Computed values

Compound; Space group; Theory; Result
Rb3BP2; No. 15; r2SCAN+rVV10; "per-atom electron population of the occupied Rb(4p) states 6.0; mean energy of the filled rubidium 4p states measured from the valence band edge -11.59 eV; per-atom electron population of the occupied B(2p) states 2.6; per-atom electron population of the occupied P(3p) states 4.2; mean energy of the filled phosphorus 3p states measured from the valence band edge -1.46 eV"
LiBiIn4S8; R3m; r²SCAN; "ab-plane hole mass 1.6 m₀; mh* (∥ c) 0.83 m₀"
CaFeC; P4/nmm; r2SCAN+rVV10; "logarithmic derivative of the magnetic moment with respect to volume 3.56; incompressibility K 60.8 GPa"
MnFeV4O12; No. 5; HSE06; "largest unsigned sphere-projected magnetic moment among manganese sites 4.13 μB; largest unsigned sphere-projected magnetic moment among iron sites 3.45 μB"
antimony oxychloride; No. 14; r²SCAN; "mean atoms-in-molecules (AIM) charge on Sb 1.92 e; mean atoms-in-molecules (AIM) charge on O -1.28 e; mean atoms-in-molecules (AIM) charge on Cl -0.64 e"
BaNiIn; No. 12; r²SCAN; "Bader volume averaged over Ba sites 30.0 Å3; Bader volume averaged over Ni sites 20.3 Å3; Bader volume averaged over In sites 33.8 Å3"
Ni7Ge2Si; No. 139; r²SCAN; mean atomic volume 12.0 Å³/atom
W2As3; No. 12; r²SCAN; "rigidity modulus 85.3 GPa; modulus of elasticity 214 GPa; Poisson's ratio 0.25; ρ_calc 11.3 g cm⁻³; incompressibility K 142 GPa; universal anisotropic index 1.0"
LiIn3F6; No. 225; r2SCAN shifted to the HSE06 gap; "photon energy at which the direct absorption coefficient reaches 10 μm⁻¹ 3.97 eV; α_direct at λ = 589 nm 0.00 per μm; maximum theoretical PV efficiency for a 0.5-micrometer-thick absorber (direct absorption only) 0.1 %"
Y4SnTe3; No. 139; r2SCAN+rVV10; heat of formation -1.47 eV atom⁻¹
LiBiSeS; R3m; r2SCAN shifted to the HSE06 gap; "computed excess of the optical onset over the energy gap 0.44 eV; photon energy at which the direct absorption coefficient reaches 10 μm⁻¹ 2.72 eV; α_direct at λ = 589 nm 0.67 per μm; maximum theoretical PV efficiency for a 0.5-micrometer-thick absorber (direct absorption only) 17.3 %"
LaZrFe2Ge2C; Cm; r²SCAN; "electric field gradient Vzz at La 1.11 ×10²¹ V/m²; (Vxx − Vyy)/Vzz at the La site 0.28; unsigned quadrupole coupling constant (QCC) of La 5.51 MHz; highest La NQR frequency 1.17 MHz; electric field gradient Vzz at Zr -4.45 ×10²¹ V/m²; (Vxx − Vyy)/Vzz at the Zr site 0.71"
Ni6RhPd; No. 123; r²SCAN; "reflectivity at 450 nm 68 %; reflectivity at 550 nm 72 %; reflectivity at 633 nm 71 %; reflectivity at 650 nm 71 %"
Ag6PdF12; R-3; r²SCAN; "electric field gradient Vzz at Ag 1.91 ×10²¹ V/m²; (Vxx − Vyy)/Vzz at the Ag site 0.90"
lithium disilicate; No. 60; r2SCAN with spin–orbit coupling; "SOC-induced valence-band spin splitting 0.00 meV; VB spin-splitting coefficient α 0.00 eV Å; conduction-band spin splitting 0.00 meV; spin-splitting coefficient αCB 0.00 eV Å"
V2Mn4Al3; No. 164; r²SCAN; largest sphere-integrated spin magnetic moment 3.28 μB